Calculated properties

Crystal & Space group & Case & Method & Result & expt. \\
\hline
P$_{4}$S$_{10}$ & P$\bar{1}$, triclinic & - & HSE06 & computed least direct gap 3.43 eV & - \\
Co$_{7}$CaF$_{16}$ & I422, tetragonal & - & r2SCAN+U & formation energy -2.55 eV/atom & - \\
kotoite (Mg$_{3}$B$_{2}$O$_{6}$) & - & - & r2SCAN & density 3.10 g/cm³; energy above competing phases -11 meV/atom; cohesive energy 6.03 eV/atom & density 3.04 g/cm³ (kotoite, given as specific gravity) \\
Mo$_{5}$N$_{8}$ & P2/m, monoclinic & - & r2SCAN & bulk modulus 294 GPa & - \\
PtSrO$_{3}$ & Pbca, orthorhombic & - & r2SCAN & volume 14.0 Å³/atom & - \\
UGe$_{7}$V$_{8}$O$_{32}$ & Fmm2, orthorhombic & - & r2SCAN+U & volume 9.9 Å³/atom & - \\
Pd$_{3}$Se$_{4}$ & Fd$\bar{3}$m, cubic & V$_{Se}^{×}$ defect, Se-rich limit & r2SCAN & formation energy 1.45 eV & - \\
FeCoAl2 & P4/mmm & - & r2SCAN & computed band gap 0.00 eV & - \\